Calculated properties

With DFT-HSE06, we obtain for an O self-interstitial paired with substitutional Ge on the Zr site in monoclinic ZrO2 (P21/c) (in its lowest form at each charge) (remark: the supercell may bias an open shell's anisotropy; not checked against measurements) a strain derivative of the defect formation energy, dE_f/dε, for biaxial tension in the (001) plane, q = +1, EF at the VBM of 51 meV/% and a formation energy change per unit tensile strain under [100] uniaxial stress, q = +1, EF at the valence band maximum of 58 meV/%.
Calculations on the aqueous-phase ligand substitution [Co(H2O)6]²⁺ + C4H4O5²⁻ → [Co(C4H4O5)(H2O)3] + 3 H2O (ligand, in any protonation state: L-malate) with r²SCAN-D4/SMD//B3LYP-D4 with no outer waters (remark: the same calculation in ωB97M-V/SMD missed its lab check; the method's mean absolute error on like measurements is 8.8 log units) yield a log K for binding at 25 °C of 14.0.